Calculated properties

| Crystal | Symmetry | Theory | Volumetric mass density [g cm⁻³] | Average nearest-neighbor distance ⟨dNN⟩ [Å] | Lattice constant a [Å] | b-axis lattice constant [Å] | Length of lattice vector c [Å] | Cell angle beta (conventional cell) [deg] |
|---|---|---|---|---|---|---|---|---|
| SiGeN2O | Cc | GGA-PBE | 3.653 | 1.707 | 9.212 | 5.681 | 5.029 | 90.70 |
| In4N3Br3 | Cm | GGA-PBEsol | 5.543 | 2.262 | 14.66 | 3.795 | 8.257 | 104.9 |